Calculated properties

Task: estimate the mBEEF result for TaRe2MoP4 (P3m1).
Answer: volume 14.2 Å³ per atom